| Crystal | Space group | Theory | Lattice constant a [Å] | Lattice constant b [Å] | Lattice constant c [Å] | Β of the conventional cell [°] |
|---|---|---|---|---|---|---|
| VCuCa3O6 | C2/c, no. 15 | PBE+U | 8.983 | 9.286 | 6.517 | 92.50 |